Calculations on an In atom (bonded to 6 O; 2.80 Å from the defect) at interstitial H (charge -1; as a hydroxyl; nearest metals Ga at 2.7 Å, In at 2.8 Å, In at 2.8 Å, Zn at 2.9 Å and In at 2.9 Å) in amorphous InGaZnO4 with HSE06 on r²SCAN geometries (remark: such values missed their lab check, which had only other elements; a learned potential made the glass; it may ionize in a larger cell; metals trap two of the electrons, and in HSE06 such forms are almost never as stable as charge +1) yield a ¹¹⁵In quadrupolar coupling constant C_Q of 158 MHz.